First-principles data

binary-encounter-Bethe (BEB) theory on G0W0 levels//ωB97X-D3(BJ) run on gaseous Cu(acac)(PF3), name: (acetylacetonato)(trifluorophosphine)copper (remark: not checked against measurements) finished: total electron-impact ionization cross section at 70 eV = 24.2 Å², total electron-impact ionization cross section at 100 eV = 24.9 Å², total electron-impact ionization cross section at 200 eV = 21.8 Å², total electron-impact ionization cross section at 500 eV = 14.0 Å², total electron-impact ionization cross section at 1000 eV = 8.88 Å²
binary-encounter-Bethe (BEB) theory on G0W0 levels//ωB97X-D3(BJ) run on gaseous NiO, name: nickel monoxide (remark: not checked against measurements) finished: total electron-impact ionization cross section at 70 eV = 5.67 Å², total electron-impact ionization cross section at 100 eV = 5.95 Å², total electron-impact ionization cross section at 200 eV = 5.54 Å², total electron-impact ionization cross section at 500 eV = 3.86 Å², total electron-impact ionization cross section at 1000 eV = 2.53 Å²